DFT results

With r2SCAN+rVV10, we obtain for Ru (10-10)/SrAgP (10-10) (remark: this method failed a lab check: work of separation) a work of separation (WoS) of 2.33 J/m^2.
Calculations on MgI<sub>2</sub> (0001)/BaSiO<sub>3</sub> (001) with r2SCAN+rVV10 yield a work of separation (WoS) of 0.252 J/m^2, a shortest interatomic distance across the interface of 3.31 angstrom and an interface dipole of -0.0174 eV.